DFT results

When (111) cleavage through a layer of substitutional Au on Al sites in cubic aluminum in Fm-3m (Au coverage 3.63 atoms nm⁻² or 1 per 4 primitive 1×1 cells, no net cell charge, cleavage through a 2.30 Å interlayer gap) is calculated with r2SCAN, the decohesion energy for complete rigid separation is 1.740 J/m2. When cleavage fracture on (210) planes in cubic silicon in Fd-3m (bulk interplanar distance at the cut d = 0.61 Å) is calculated with r2SCAN, the energy per unit area to pull the two half-crystals rigidly apart by 0.15 Å is 0.095 J/m2, the energy per unit area to pull the two half-crystals rigidly apart by 0.3 Å is 0.344 J/m2, the energy per unit area to pull the two half-crystals rigidly apart by 0.45 Å is 0.696 J/m2, the energy per unit area to pull the two half-crystals rigidly apart by 0.6 Å is 1.112 J/m2, the energy per unit area to pull the two half-crystals rigidly apart by 0.8 Å is 1.714 J/m2 and the energy per unit area to pull the two half-crystals rigidly apart by 1.05 Å is 2.466 J/m2. We ran r2SCAN on decohesion at a (111) layer of interstitial boron atoms in cubic copper in Fm-3m (B coverage 4.52 atoms nm⁻² or 1 per 4 primitive 1×1 cells, no net cell charge, cleavage through a 2.06 Å interlayer gap) and found that its energy per unit area to pull the two half-crystals rigidly apart by 0.25 Å is 0.263 J/m2, its energy per unit area to pull the two half-crystals rigidly apart by 0.45 Å is 0.689 J/m2, its energy per unit area to pull the two half-crystals rigidly apart by 0.58 Å is 1.000 J/m2, its energy per unit area to pull the two half-crystals rigidly apart by 0.65 Å is 1.170 J/m2, its energy per unit area to pull the two half-crystals rigidly apart by 0.9 Å is 1.741 J/m2 and its energy per unit area to pull the two half-crystals rigidly apart by 1.4 Å is 2.606 J/m2. When decohesion at a (0001) layer of interstitial hydrogen atoms in hexagonal ruthenium in P6_3/mmc (H coverage 3.95 atoms nm⁻² or 1 per 4 primitive 1×1 cells, no net cell charge, cleavage through a 2.13 Å interlayer gap) is calculated with r2SCAN, the energy per unit area to pull the two half-crystals rigidly apart by 2.2 Å is 4.836 J/m2 and the decohesion energy for complete rigid separation is 5.243 J/m2.